Simulation summary

r2SCAN+SOC predicts that Ga5N4Sb (Imm2) (remark: doubtful: it includes the strain energy of another functional's geometry) has a formation energy of -0.29 eV/atom.

MACE-MPA-0 (machine-learned potential) gives ZnGeSe3 (R-3) a formation energy of -0.26 eV/atom.

r²SCAN gives HfNbCN (Pmma) a formation energy of -1.12 eV/atom.

r²SCAN predicts that RhCu2Al4 (Cmmm) has a formation energy of -0.54 eV/atom.

HSE predicts that CdAgCu (I4mm) has a formation energy of -0.01 eV/atom.

HSE gives Hf2MoPd (Fm-3m) (remark: doubtful: it includes the strain energy of another functional's geometry) a formation energy of -0.43 eV/atom.

HSE gives Nb5C2N3 (P-6m2) a formation energy of -0.89 eV/atom.

r²SCAN predicts that KAgTiF6 (P312) has a formation energy of -3.04 eV/atom.